Computed values

[PBEsol on HSE06 geometries] rock salt MgO, Pt(Mg), charge +1, spin 1/2, about D4h symmetry, nucleus: Mg with 6 O at 2.02 to 2.11 Å, 4.28 Å from the atom with the most spin, mean of 2 alike: ²⁵Mg nuclear quadrupole coupling constant = -3.86 MHz, local spin population from Voronoi analysis = 0.013 electrons
[PBEsol on HSE06 geometries] 4H-SiC, Mg(Si)–B(Si) pair, 4H polytype, charge -1, spin 1, on the quasi-cubic site of Si and the quasi-cubic site of Si, about C1 symmetry, nucleus: Mg with 4 C at 2.08 to 2.16 Å, part of the defect, 2.16 Å from the atom with the most spin (remark: the ground state is unsure): ²⁵Mg nuclear quadrupole coupling constant = -9.57 MHz, local spin population from Voronoi analysis = 0.093 electrons
[DD-PBE0 on HSE06 geometries] w-AlN, Mg(Al)–C(N) pair, charge +1, spin 1/2, about C1 symmetry, nucleus: Mg with 3 N at 1.99 to 2.05 Å and 1 C at 2.37 Å, part of the defect, 2.37 Å from the atom with the most spin (remark: this charge is never the stable one): ²⁵Mg nuclear quadrupole coupling constant = 16.0 MHz, local spin population from Voronoi analysis = 0.042 electrons